DFT results

MoS3 (Pbcn); DFT (PBEsol) (remark: without LO-TO splitting); highest phonon wavenumber at q = 0 (without LO–TO splitting): 549 cm-1
Ba2LaAuO6 (Fm-3m); HISS; computed minimum direct band gap: 4.395 eV